Task: estimate the r2SCAN+rVV10 result for KSn(C2O4)F (P21/c).
Answer: bulk modulus B 21 GPa

Q: What does r2SCAN+rVV10 give for monoclinic WSn2O5 (P2_1/c, #14)?
A: The bulk modulus B is 33 GPa.

Q: What does r2SCAN give for Ge3Sb4O12 (I-43d)?
A: The bulk modulus B is 36 GPa.

Task: estimate the r2SCAN result for tetragonal Sc4Sr2As3O2 (I4/mmm, #139).
Answer: bulk modulus B 79 GPa

Task: estimate the r2SCAN result for trigonal FePbIO6 (P312, #149).
Answer: bulk modulus B 100 GPa

Q: What does r2SCAN give for BaLaON (R3m)?
A: The bulk modulus B is 94 GPa.

Q: What does r2SCAN+rVV10 give for trigonal Ba3P2O2S6 (P-3m1, #164)?
A: The bulk modulus B is 38 GPa.

Task: estimate the r2SCAN result for tetragonal PtMn2Cr (P4/mmm, #123).
Answer: bulk modulus B 130 GPa